Ga3Al5N7P (P3m1, no. 156), Al_Ga^{0} defect (site 1 of 3), 48-atom cell, chemical potentials of the pure elements | SCAN+rVV10 (remark: doubtful: it includes the strain energy of another functional's geometry) | ΔE_f: -2.08 eV
Sc4ZrN5 (Immm, no. 71), (010) surface plane, 8.9 Å thin film | r²SCAN+SOC | N(E) within ~0.2 eV of E_F: 0.149 states/eV per atom